Simulation summary

crystal, space group, theory, calculated minimum direct band gap [eV]
CsH3Cd2S2O10, C2/m, r²SCANh, 4.981